Computed values

Crystal; Space group; Case; Method; Result; experiment
CeTa2O6; Pmma, #51; -; DFT (PBE); "ρ 7.88 g/cm³; decomposition energy (negative if stable) 22 meV per atom; atomisation energy per atom 7.35 eV per atom; DOS at the Fermi level 0.81 per eV per atom"; -
ThNiIn; P-62m, #189; -; r2SCAN meta-GGA; "ρ 10.48 g/cm³; decomposition energy (negative if stable) -32 meV per atom; atomisation energy per atom 4.85 eV per atom; DOS at the Fermi level 0.51 per eV per atom"; -
Mn2Rh3Sb; P-3m1, #164; -; r²SCAN+rVV10; "ρ 10.09 g/cm³; decomposition energy (negative if stable) 2 meV per atom; atomisation energy per atom 5.06 eV per atom; DOS at the Fermi level 0.23 per eV per atom"; -
Na2FeS2; Ibam; -; r2SCAN meta-GGA; "ρ 2.71 g/cm³; decomposition energy (negative if stable) -4 meV per atom; atomisation energy per atom 3.60 eV per atom"; -
Rb7Fe2F11; Cmmm, #65; -; r²SCAN+U; "ρ 3.96 g/cm³; decomposition energy (negative if stable) 51 meV per atom"; -
Sb2Te3 (antimony telluride); Cmcm, #63; -; r²SCAN+D4; "ρ 6.62 g/cm³; DOS at the Fermi level 0.441 per eV per atom"; Sb2Te3 (R-3m): density 6.44 g/cm³ (298 K)
TeO2 (tellurium dioxide); P-421m, #113; -; r²SCAN+D4; "ρ 5.17 g/cm³; decomposition energy (negative if stable) 19 meV per atom"; TeO2 (α (paratellurite), P41212): density 6 g/cm³ (single crystal)
PaO2F; P21/c; -; r²SCAN+rVV10; "ρ 8.71 g/cm³; decomposition energy (negative if stable) 13 meV per atom; atomisation energy per atom 7.27 eV per atom"; -
hP16-WB3; P63/mmc; -; DFT (PBE); "ρ 9.70 g/cm³; decomposition energy (negative if stable) 10 meV per atom; atomisation energy per atom 7.08 eV per atom; DOS at the Fermi level 0.07 per eV per atom"; -
KLa(CO3)2; Pmc21; -; DFT (PBE); "ρ 3.35 g/cm³; decomposition energy (negative if stable) 12 meV per atom; atomisation energy per atom 6.11 eV per atom"; -
NaBiS2 (sodium bismuth sulfide); I41/amd, #141; -; r²SCAN+rVV10; "ρ 5.36 g/cm³; decomposition energy (negative if stable) 22 meV per atom; atomisation energy per atom 3.32 eV per atom"; -
CsTl; I4/mmm, #139; -; DFT (PBE); "ρ 4.58 g/cm³; decomposition energy (negative if stable) 55 meV per atom; atomisation energy per atom 1.44 eV per atom; DOS at the Fermi level 0.08 per eV per atom"; -
ThPt3; Pm-3m, #221; -; DFT (PBE); "ρ 17.84 g/cm³; decomposition energy (negative if stable) 25 meV per atom; atomisation energy per atom 6.80 eV per atom; DOS at the Fermi level 0.35 per eV per atom"; -
NaCl-type calcium telluride; -; NM calculation; r2SCAN meta-GGA; "ρ 4.29 g/cm³; atomisation energy per atom 4.10 eV per atom"; "CaTe (B1, Fm-3m): density 4.33 g/cm³; CaTe (Fm-3m): cohesive energy 662 kJ/mol (heats of formation)"
hexagonal lanthanum oxide; -; -; r2SCAN meta-GGA; "ρ 6.58 g/cm³; atomisation energy per atom 6.96 eV per atom"; density 6.51 g/cm³ (theoretical full density), cohesive energy 7.0141 eV per atom (0 K)
Y3Au4In2; Amm2, #38; -; r2SCAN meta-GGA; "ρ 10.62 g/cm³; decomposition energy (negative if stable) 17 meV per atom; atomisation energy per atom 4.30 eV per atom; DOS at the Fermi level 0.59 per eV per atom"; -
LaI3 (lanthanum iodide); Cmcm, #63; -; r2SCAN meta-GGA; "ρ 5.20 g/cm³; decomposition energy (negative if stable) -176 meV per atom; atomisation energy per atom 3.70 eV per atom"; density 5.63 g/cm³, cohesive energy 3.67 eV per atom (heats of formation)
PbLa2ReO6; C2; no spin; r2SCAN meta-GGA; "ρ 7.52 g/cm³; atomisation energy per atom 6.10 eV per atom"; -
Li2Mn(SO4)F2; P-1, #2; -; r2SCAN meta-GGA; "ρ 3.18 g/cm³; decomposition energy (negative if stable) 17 meV per atom; atomisation energy per atom 4.53 eV per atom"; -
Na2Ba2V3F12; R3, #146; -; r²SCAN+U; ρ 3.86 g/cm³; -
Fe5Rh3; Im-3m, #229; -; r2SCAN meta-GGA; "ρ 9.35 g/cm³; decomposition energy (negative if stable) -5 meV per atom; atomisation energy per atom 5.17 eV per atom; DOS at the Fermi level 0.27 per eV per atom"; -
NbMo3O11; Cm, #8; -; r2SCAN meta-GGA; "ρ 4.51 g/cm³; decomposition energy (negative if stable) 55 meV per atom; atomisation energy per atom 5.87 eV per atom; DOS at the Fermi level 0.10 per eV per atom"; -
La2ThC2; P-3m1, #164; -; r²SCAN+rVV10; "ρ 7.22 g/cm³; decomposition energy (negative if stable) -18 meV per atom; atomisation energy per atom 6.37 eV per atom; DOS at the Fermi level 0.55 per eV per atom"; -
Tl4V2O7 (thallium pyrovanadate); P-3m1, #164; -; r2SCAN meta-GGA; "ρ 7.21 g/cm³; decomposition energy (negative if stable) -18 meV per atom; atomisation energy per atom 4.76 eV per atom"; Tl4V2O7 (phase not stated): density 8.21 g/cm³ (292 K)